{"compound": "Tl3Nd3NpS8", "space_group": "R-3m", "method": "r2SCAN+rVV10", "volume per atom [A^3/atom]": 29.1}
{"compound": "CsK(SH)2", "space_group": "Pm", "method": "r2SCAN+rVV10", "volume per atom [A^3/atom]": 26.7}
{"compound": "Sr3In4Al2", "space_group": "Cm", "method": "r²SCAN", "volume per atom [A^3/atom]": 28.2}
{"compound": "Ba3Pb2PaO9", "space_group": "P-3m1", "method": "r²SCAN", "volume per atom [A^3/atom]": 16.9}